First-principles data

MoCl4 adsorbed on Si-terminated tetragonal MoSi2(112) precovered with 19.4 Mo per nm², 1.24 nm² cell; r²SCAN+rVV10//rev-vdW-DF2 (remark: the same calculation in rev-vdW-DF2 missed its lab check on clean surfaces; an adsorbed state may be short-lived; it may split as it lands); adsorption energy E<sub>ads</sub> (negative = bound) -7.98 eV
first transition state in the aqueous cleavage of the Si-N bond of Si(OSiH3)(NH2)2-NHSiH3 (a cluster model of silicon oxynitride) by HO2⁻ (keeping its O-O bond), 3 further explicit waters, etchant at 1 mol/L, associative path; at this point: Si-O forms; ωB97M-V/SMD//B3LYP-D4; bond order (Wiberg) of the Si–N linkage to the departing fragment 0.77; IAO-derived charge of the silicon center 1.76 e; q<sub>IAO</sub>(leaving N) -1.18 e; Wiberg bond index of the forming Si–O bond 0.16
AlN(10-10) with one OH on each surface Al atom and one H on each surface N atom, Mo atom (bonded to 2 O and 2 Cl, and to 2 O of the surface) of intact adsorbed MoO2Cl2, surface concentration Γ = 1.08 nm⁻²; PBEsol ΔSCF on r²SCAN+rVV10 geometries (remark: not checked against measurements; the surface is metastable, as it has a lower form; less sure, as electrons probably drifted into a level that the hole pulls down; less sure for a transition metal in a compound); Mo 3d5/2 binding energy minus that of Mo coordinated by 2 O and 2 Cl in gas-phase MoO<sub>2</sub>Cl<sub>2</sub> -2.34 eV
GaN, B-for-Ga substitution complexed with an In-for-Ga substitution, global-minimum configuration found for each charge state; DD-r²SCAN (remark: not checked against measurements); relaxation volume ΔV<sub>rel</sub> of the 0 charge state -5.9 Å3; formation energy sensitivity to equibiaxial tensile strain in the (001) plane for the defect with charge 0, ∂E<sub>form</sub>/∂ε 110 meV/%; strain derivative of the defect formation energy for uniaxial stress along [100] (tensile strain positive), charge state 0, minimum over defect orientations 26 meV/%; dE_f/dε for uniaxial stress ∥ [100] (ε > 0 in tension, q = 0, max. over orientations) 44 meV/%
surface reaction SiH<sub>4</sub>* + Br* ⟶ SiH<sub>3</sub>* + HBr* over Si-terminated Mo<sub>3</sub>Si(110) with 7.4 nm⁻² of preadsorbed Br, 1.35 nm² of surface per periodic cell; r²SCAN+rVV10//rev-vdW-DF2 (remark: not checked against measurements; the layer rearranges into a higher form than its reference, and a lower one may exist; an adsorbed state may be short-lived); energy of reaction with all species adsorbed separately 0.42 eV
monoclinic HfO2 (space group P21/c), Mg on Hf's site next to Ta on Hf's site, charge 0, spin 1/2, about C1 symmetry, nucleus: Hf with 7 O at 2.04 to 2.23 Å, 2.23 Å from the atom with the most spin; HSE (remark: this charge is never the stable one; the isotropic part lacks core polarization); isotropic hyperfine coupling constant of ¹⁷⁷Hf -15.4 MHz; ¹⁷⁷Hf dipolar HFC A<sub>dip</sub> (A∥ = A<sub>iso</sub> + 2A_dip) -0.72 MHz
reaction Ir(cod)(Cp)* → Ir(cyclo[CCH2CH2CHCHCH2CH2CH])(Cp)* + H* on Ir(211) precovered with 7.7 NH per nm², 1.82 nm² cell, cod: 1,5-cyclooctadiene; RPBE//rev-vdW-DF2 (remark: an adsorbate's ring lies on the surface, and has nearly left its metal; the reactant is unbound in this method, so this means little; the top lies below the separated reactants or products); transition-state energy relative to the adsorbed reactant -0.40 eV
Al<sub>3</sub>Nb (space group I4/mmm, tetragonal), vacancy-mediated Ag diffusion, at an Al lattice site with a paired Al vacancy, rich limits bounded by the pure elements or by spontaneously forming vacancies, no competing compounds included; optB86b-vdW on r²SCAN geometries (remark: the same calculation in r2SCAN missed its lab check; diffusion in real samples may be far faster); activation energy of diffusion with equilibrium vacancies, Nb-rich 3.17 eV; activation energy of diffusion with equilibrium vacancies, Al-rich 3.73 eV
an O vacancy near the interface of orthorhombic Hf0.5Zr0.5O2(100) on amorphous Al2O3, 2.1 Å into the orthorhombic Hf0.5Zr0.5O2 from interface 1, total charge +1, reaction: H in the O vacancy → the vacancy + H on a nearby anion; r²SCAN + transition-state theory with a kT/h prefactor (remark: one path at one site in one model; not checked against measurements); log10 k<sub>f</sub> (k<sub>f</sub> in s⁻¹, ZPE-corrected) at 125 °C -26.4; log10 k<sub>f</sub> (k<sub>f</sub> in s⁻¹, ZPE-corrected) at 400 °C -10.1
alpha-Al2O3 (space group R-3c), Ru on Al's site, charge 0, spin 1/2, about C3 symmetry, nucleus: O with 4 Al at 1.84 to 1.99 Å, 4.38 Å from the atom with the most spin, mean of 3 alike; PBEsol on HSE06 geometries; ¹⁷O A<sub>iso</sub> -1.59 MHz; anisotropic ¹⁷O hyperfine coupling constant b (A∥ = a + 2b) -0.47 MHz; ¹⁷O NQCC 2.11 MHz; integrated spin magnetization in the atom's Voronoi volume 0.002 electrons
surface reaction MoOF<sub>4</sub>_ads → MoOF<sub>3</sub>_ads + F_ads on Mo(110) with 10.7 × 10¹⁴ cm⁻² of preadsorbed F, 1.12 nm² of surface per periodic cell; RPBE//rev-vdW-DF2 (remark: the layer rearranges into a higher form than its reference, and a lower one may exist; an adsorbed state may be short-lived; the layer has a lower arrangement that the search missed); transition-state energy relative to the adsorbed reactant 0.16 eV
bare β-Si3N4(0001), F atom (bonded to Si of the surface; F-surface Si 1.61 Å) of reacted MoF6 (split into F3Mo (on N) and 3 × F (on Si)), coverage 0.67 per nm²; PBEsol ΔSCF on r²SCAN+rVV10 geometries (remark: not checked against measurements; the surface is metastable, as it has a lower form; other products may be lower); E<sub>B</sub>(F 1s) − E<sub>B</sub>(F 1s, F bonded to Mo in MoF<sub>6</sub> gas) -1.13 eV